Crystal	Space group	Case	lab value	Functional	Calculated smallest direct gap [eV]
Ge2N2O	Imm2, No. 44	biaxially strained by +0.8% in the (001) plane	-	SCAN0	5.359
InGa2AlAs4	P3m1	-	-	DFT-LDA	0.201
YSi2TaO8	I-4m2, No. 119	-	-	HSE06 hybrid DFT	5.227
stannite CuZn2GaSe4	I-42m	-	-	r2SCAN+SOC	0.998
CsKPdH2	I4mm	on the lattice of RbKPdH2	-	HSE06 hybrid DFT	2.061
Cd2Zn3S2Te3	R3m	at 1 GPa	-	DD-r2SCANH	1.240
Al5P2AsN2	I-4m2, No. 119	-	-	HSE06 hybrid DFT	2.505
ramsdellite-type TiO2	-	external pressure of 10 GPa	TiO2 (anatase, I41/amd) at ambient pressure: smallest direct gap = 3.5 eV	HSE06 hybrid DFT	4.440
K2LaTlI6	R3, No. 146	-	-	HISS	4.330
BaO	P63mc, No. 186	in the unit cell of PbO	unstrained BaO (NaCl type, Fm-3m): smallest direct gap = 3.98 eV (single crystal, 2 K, direct gap at X point)	DFT-LDA	3.211
ordered CdS0.75Te0.25	R3m, No. 160	-	-	HISS+SOC	0.680
Cs2K2Cd4AsP3	Cm	at 2 GPa	-	DFT-LDA	0.147